Calculated properties

UHf2O6 (space group C2/m) | HSE06 | largest local magnetic moment (spin contribution): 1.990 μB
CdCoAl4O8 (space group F-43m) | HSE06 | largest local magnetic moment (spin contribution): 2.627 μB
Ca2CuF8 (space group C2/m), +2% biaxial strain parallel to (010) | AM05 | largest local magnetic moment (spin contribution): 0.499 μB
Sr2MnBr6 (space group R-3) | Hartree-Fock | largest local magnetic moment (spin contribution): 4.741 μB